Simulation summary

Sn_Mo in free-standing monolayer 2H-MoTe2 by r²SCAN+rVV10 (remark: such values missed their lab check) => donor level (1+/0) above Ev 0.11 eV, donor level (1+/0) below Ec 1.06 eV, vacuum-referenced (+1/0) charge transition level -4.96 eV, acceptor level (0/1-) above Ev 0.64 eV, acceptor level (0/1-) below Ec 0.54 eV, vacuum-referenced (0/-1) charge transition level -4.44 eV
gas-phase bond fission of SiClBrI yielding SiClBr + I by B2GP-PLYP-D3(BJ)//ωB97X-D3(BJ) (remark: not checked against measurements) => bond dissociation energy D_0 1.48 eV
SiHI3* → SiHI2* + I* on the Si-terminated NiSi2(111) surface by optB88-vdW//rev-vdW-DF2 (remark: not checked against measurements) => surface reaction energy ΔE, each adsorbate in its own cell -1.14 eV
CH3NCCH2* → CH3N* + CH2C* on Al/Sc-terminated Al3Sc(111) by rev-vdW-DF2 (remark: not checked against measurements) => surface reaction energy ΔE, each adsorbate in its own cell -0.52 eV